DFT results

hexagonal Hf2Mn3Ge (space group P63/mmc) by HISS -> DOS within ~0.4 eV of E_F 0.412 states/eV per atom, near-E_F spin polarization -26.87 %, largest on-site spin moment 3.546 μ_B
rhombohedral Sc4In3N7 (space group R3), Lu incorporated on the Sc sublattice (LuSc) (site 1 of 2), 12.5% Lu doping by DD-RSH-CAM+SOC -> calculated largest eigenvalue gap in the neighborhood of the Fermi level 3.292 eV, calculated HOMO-LUMO gap 3.292 eV
tetragonal Ru2ZnO6 (space group P42/mnm) by MACE-MPA-0 (machine-learned potential) -> volume per atom 11.1 Å³/atom
triclinic Cd2CuP2O8 (001) surface (space group P-1), 13.0 Å thick film by r2SCAN+D3(BJ)-ATM -> IP 6.62 eV
Co2PtAl3 (space group P4/mmm) by mBEEF (remark: doubtful: it includes the strain energy of another functional's geometry) -> formation enthalpy -0.83 eV per atom
tetragonal YRu4P2 (001) surface (space group P42/mnm), 9.4 Å thick film by HSE12s -> work function φ 4.24 eV
hexagonal Sr3IrN3 (0001) surface (space group P63/m), 5.2 Å thick film by SG4 -> calculated E_g 0.00 eV
rocksalt ZrN (space group Fm-3m) by OFR2 -> DOS within ~0.2 eV of E_F 0.334 states/eV per atom, average v_F 10.14 10⁵ m/s
cubic NbNi4Ag (space group F-43m) by PET-OMat-S (machine-learned potential) -> formation enthalpy -0.14 eV per atom
Zr3RuFe2 (space group P4/mmm) by PBEsol+DMFT -> maximum PM-phase persistent d-shell moment 0.315 μ_B, maximum equal-time d-shell moment 1.706 μ_B, mass enhancement factor 1.438
tetragonal La4GeAs2 (space group I-42d), In incorporated on the Ge sublattice (InGe), site fraction 1/4 by r2SCAN+SOC -> DOS within ~0.4 eV of E_F 0.763 states/eV per atom
LaYAuZn (space group P4mm), neutral Au interstitial, 32-atom cell, from the pure elements by PBEsol -> formation energy 0.33 eV
tetragonal ZrTiPd2 (110) surface (space group P4/mmm), 13.0 Å thick film by HSE06 -> work function φ 3.82 eV
cubic Cu3AlTe4 (space group P-43m), Co incorporated on the Al sublattice (CoAl), site fraction 1/4 by r²SCAN -> DOS within ~0.4 eV of E_F 0.483 states/eV per atom
trigonal Hf2PtS4Se2 (space group P3m1), neutral Se antisite on the S site (SeS) (site 1 of 4), 36-atom simulation cell, with respect to the elemental phases by r2SCAN+D3(BJ) -> formation energy 0.54 eV
C15 TiCo2 (space group Fd-3m), Sb incorporated on the Co sublattice (SbCo), site fraction 1/16 by HSE06 -> DOS within ~0.4 eV of E_F 0.841 states/eV per atom